Simulation summary

DD-PBE0 on HSE06 geometries predicts that Ti on Si's site next to interstitial O in 4H-SiC (P63mc) (4H polytype, charge +1, spin 1/2, on the quasi-cubic site of Si, about Cs symmetry, nucleus: Si with 1 O at 1.69 Å and 3 C at 1.83 to 1.86 Å, 2.67 Å from the atom with the most spin) has an integrated spin magnetization in the atom's Voronoi volume of 0.012 electrons.
DD-PBE0 on HSE06 geometries predicts that a Sr dopant on a Hf site next to a W dopant on a Hf site (SrHf–WHf) in m-hafnium oxide (charge -1, spin 1/2, about C1 symmetry, nucleus: Hf with 7 O at 2.04 to 2.22 Å, 3.39 Å from the atom with the most spin) has an integrated spin magnetization in the atom's Voronoi volume of 0.006 electrons.